First-principles data

compound  case  theory  remark  ¹¹⁵In C_Q [MHz]
amorphous In-Zn-O with In:Zn = 5:1  In atom (bonded to 5 O and 1 H; to 5 O without the defect; 1.99 Å from the defect) at interstitial H (charge -1; as H on metal; nearest metals In at 1.9 Å, In at 2.0 Å, Zn at 2.7 Å, In at 3.2 Å and In at 3.4 Å)  HSE06 on r2SCAN geometries  such values missed their lab check, which had only other elements; a learned potential made the glass; usually not the lowest form at this charge  190